- Ru4Rh3 (P63/m): r2SCAN meta-GGA bulk modulus B0 314 GPa
- neodymium iron scandium oxide (Nd₃Fe₃Sc₂O₁₂) (Ia3̄d): r²SCAN+U bulk modulus B0 155 GPa
- magnesium gallium aluminum sulfide (MgGaAlS₄) (I4̄): r2SCAN meta-GGA bulk modulus B0 45 GPa
- gadolinium zirconium nickel arsenide (GdZrNi₂As₂) (P6₃/mmc): r2SCAN meta-GGA bulk modulus B0 134 GPa
- platinum bismuth antimonide (Pt₂Bi₃Sb) (P2₁): r²SCAN+rVV10 bulk modulus B0 103 GPa
- lanthanum manganese antimonide (La₂MnSb₄) (P4̄m2): r2SCAN meta-GGA bulk modulus B0 57 GPa
- Zr-Tc-Tl compound Zr₂TcTl (P4/mmm): r2SCAN meta-GGA bulk modulus B0 124 GPa
- Ca2Al3Si (R-3m): r2SCAN meta-GGA bulk modulus B0 66 GPa